crystal, space group, system, functional, remark, result
ZrTa2SiC4, P3m1, "(11-20) surface, 6.7 Å film", HISS+SOC, doubtful: this k-mesh is coarse for a metal, electron affinity 3.27 eV
TiCu2, -, "(10-10) film, about 7 Å thick, with Ag for the outermost Cu", DFT (r2SCAN), -, work function 4.54 eV
YRhIn, P6̄2m, -, DFT (r2SCAN), -, density of states within about 0.2 eV of the Fermi level 0.618 states/eV per atom
WPd₂Ag, P4/mmm, "(110) facet, slab thickness = 5.9 Å", DFT (r2SCAN), -, work function 4.59 eV